formula; symmetry; system; theory; remark; highest zone-center phonon frequency [cm-1]
UCoGa5; P4/mmm; -; PBEsol; without LO-TO splitting; 265
hexagonal chromium diphosphide; P-6m2, no. 187; -; vdW-DF3-opt1; without LO-TO splitting; 528
orthorhombic Mo9TiTa2; Immm, no. 71; -; SevenNet-l3i5 (machine-learned potential); without LO-TO splitting; 220
monoclinic C18H10Cl2N2O4; P2_1/c, no. 14; at 4 gigapascals; BEEF-vdW; without LO-TO splitting; 3248
monoclinic Sn4Cd2La3; C2/m, no. 12; -; PET-OMAD-S (machine-learned potential); without LO-TO splitting; 169
tetragonal AlRh2Np2; P4/mbm, no. 127; -; PET-OMat-S (machine-learned potential); without LO-TO splitting; 238
tetragonal Mn2SiSe4; I-42m, no. 121; -; PBEsol; without LO-TO splitting; 401
rhombohedral InSbSeTe2; R3m, no. 160; -; rev-vdW-DF2; without LO-TO splitting; 171
Pt3Cu2Al; Cmmm; -; EAM (force field); "doubtful: it relaxed to a cell whose proportions differ from the given one's by over 8%; without LO-TO splitting"; 292
hexagonal NbKS2; P-6m2, no. 187; -; vdW-DF-C09; without LO-TO splitting; 417
tetragonal Au3Sc5; P4/mmm, no. 123; -; MACE-MPA-0 (machine-learned potential); without LO-TO splitting; 171
hexagonal RuMnP; P-62m, no. 189; -; PBEsol; "not the ground state; without LO-TO splitting"; 424
NbTiPt6; P4/mmm; -; MACE-MPA-0 (machine-learned potential); without LO-TO splitting; 231
monoclinic BiLaCa2O6; C2/m, no. 12; -; SevenNet-0 (machine-learned potential); without LO-TO splitting; 568
Ge2SeTe; -; nanosheet; PET-OMAD-S (machine-learned potential); without LO-TO splitting; 218
monoclinic FeCuP2; P2_1/m, no. 11; -; PET-OMat-S (machine-learned potential); without LO-TO splitting; 390
Co2NiAg3; P3m1; -; EAM (force field); without LO-TO splitting; 267
C28H30O2S2; P-1; -; PET-MAD-S 1.6+D3(BJ) (machine-learned potential); without LO-TO splitting; 3172
tetragonal ZnPt2Fe; P4/mmm, no. 123; -; MACE-MPA-0 (machine-learned potential); without LO-TO splitting; 236
tetragonal Cu4NiS5; I-4, no. 82; -; MACE-MPA-0 (machine-learned potential); without LO-TO splitting; 301
trigonal Sn4CuCoNi2; P-3m1, no. 164; -; PBEsol; without LO-TO splitting; 257
tetragonal InPd2Hf; P4/mmm, no. 123; ε = +1.5% along [100], all other strain components zero; PBEsol; without LO-TO splitting; 162
YScAl4; Pmma; -; SevenNet-l3i5 (machine-learned potential); without LO-TO splitting; 373
cubic ZnCoRhTa; F-43m, no. 216; -; PBEsol; without LO-TO splitting; 217